BaNbP2O8 (space group P-3m1), Si substituting for P, 16.7% Si by BEEF-vdW → density of electronic states g(E) within roughly 0.4 eV on either side of the Fermi level 0.349 states/eV per atom
(10-10) GeInO3 surface (space group P-31m), 4.6 Å thin film by r2SCAN meta-GGA → calculated minimum vertical band gap 1.533 eV
Ni4Bi2Sb2AsP3 (space group P1) by HSE06 hybrid DFT → density of electronic states g(E) within roughly 0.4 eV on either side of the Fermi level 0.259 states/eV per atom
Fe4MoTi6W (space group I4/mmm) by EAM (force field) → V/N 15.0 Å3/atom